DFT results

monoclinic Ta6Nb5 in C2/m, No. 12, (100) surface plane, d_slab = 5.9 Å
functional: r2SCAN
E_vac − E_F: 3.6 eV

orthorhombic HfPd6Zn5 in Cmmm, No. 65, (010) surface plane, d_slab = 12.0 Å
functional: HSE06
E_vac − E_F: 4.3 eV

rhombohedral BaMgCu2 in R-3m, No. 166, (11-20) surface plane, d_slab = 6.8 Å
functional: HSE12s
E_vac − E_F: 2.9 eV

tetragonal V8Au in I4/mmm, No. 139, (110) surface plane, d_slab = 12.5 Å
functional: HISS
E_vac − E_F: 4.6 eV

trigonal Y3PtZn2 in P-3m1, No. 164, (10-10) surface plane, d_slab = 8.5 Å
functional: r2SCAN
E_vac − E_F: 3.5 eV

tetragonal ZrTi2Mn in P4/mmm, No. 123, (110) surface plane, d_slab = 6.4 Å
functional: r2SCAN
E_vac − E_F: 4.2 eV

Hf5N4 in R-3m, (10-11) surface, 8.2 Å film
functional: PBEsol
E_vac − E_F: 3.9 eV

monoclinic AuSnAs in C2, No. 5, (100) surface plane, d_slab = 10.0 Å
functional: LAK
E_vac − E_F: 4.9 eV

trigonal BaLa2Se3 in P-3m1, No. 164, (10-10) surface plane, d_slab = 7.5 Å
functional: r²SCAN+rVV10
E_vac − E_F: 3.3 eV

Hf3Rh2NiGa3 in P-62m, (10-10) surface, 18.4 Å film
functional: HSE06
E_vac − E_F: 4.0 eV

ScPd, (110)-oriented film, ~9 Å thick, outermost Sc replaced by Zr
functional: LDA
E_vac − E_F: 3.3 eV

Sc4InGaN2 in P-6m2, (11-20) surface, 8.0 Å film
functional: LDA
E_vac − E_F: 3.0 eV

PbFCl-type CeOCl in P4/nmm, (100) surface, 6.0 Å film
functional: PBEsol
E_vac − E_F: 2.2 eV

La6GeSe5 in C2/m, (010) surface, 19.3 Å film
functional: HSE06
E_vac − E_F: 2.3 eV

tetragonal Ti3Se2 in I4/mmm, No. 139, nanosheet, 2L
functional: mBEEF
E_vac − E_F: 4.4 eV

tetragonal BaIr2BAs in I4mm, No. 107, (100) surface plane, d_slab = 6.0 Å
functional: LDA
E_vac − E_F: 4.3 eV

orthorhombic YAsO in Imm2, No. 44, (100) surface plane, d_slab = 7.8 Å
functional: BLYP
E_vac − E_F: 3.0 eV

Mg3VRh4 in P4/mmm, (110) surface, 8.6 Å film
functional: PBEsol
E_vac − E_F: 4.5 eV

BaCu2Si in Pmmn, (100) surface, 12.5 Å film
functional: vdW-DF-cx
E_vac − E_F: 3.0 eV

hexagonal ScZrSnC in P-6m2, No. 187, (11-20) surface plane, d_slab = 8.3 Å
functional: HSE06
E_vac − E_F: 3.4 eV

Hf3Co2Cu in P4/mmm, (110) surface, 6.7 Å film
functional: HSE06
E_vac − E_F: 4.0 eV

rhombohedral PtNi2Cu3 in R-3m, No. 166, (0001) surface plane, d_slab = 12.5 Å
functional: r²SCAN+rVV10
E_vac − E_F: 5.1 eV

Zr3As2, (001)-oriented film, ~10 Å thick, outermost Zr replaced by Ta
functional: r2SCAN
E_vac − E_F: 4.1 eV

hexagonal TaVB4 in P6/mmm, No. 191, (11-20) surface plane, d_slab = 7.6 Å
functional: r2SCAN
E_vac − E_F: 4.9 eV